{"compound": "overall reaction WCl6(g) + 6 SiH(CH3)3(g) → W(s) + 6 SiCl(CH3)3(g) + 3 H2(g)", "method": "CCSD(T) with measured sublimation enthalpies", "ΔH_298K for the reaction [eV]": -6.37}
{"compound": "reaction Ni(Me-amd)2(g) + H2(g) → Ni(s) + 4 HCN(g) + 4 CH4(g)", "system": "Me-amd: N,N'-dimethylacetamidinate", "method": "ωB97M-V with measured sublimation enthalpies", "remark": "this method missed its lab check", "ΔH_298K for the reaction [eV]": 0.95}
{"compound": "Nb(CH3O)5(g) + 2 SiCl4(g) + 3/2 H2(g) → NbSi2(s) + 5 HCHO(g) + 8 HCl(g)", "method": "CCSD(T) with measured sublimation enthalpies and rev-vdW-DF2's formation energy of the solid", "ΔH_298K for the reaction [eV]": 11.73}
{"compound": "reaction Co(iPr-amd)2(g) + 3 SiH2I2(g) → CoSi2(s) + 2 HiPr-amd(g) + SiI2(g) + 4 HI(g)", "system": "HiPr-amd: N,N'-diisopropylacetamidine, iPr-amd: N,N'-diisopropylacetamidinate", "method": "ωB97M-V with measured sublimation enthalpies and rev-vdW-DF2's formation energy of the solid", "remark": "this method missed its lab check", "ΔH_298K for the reaction [eV]": 1.01}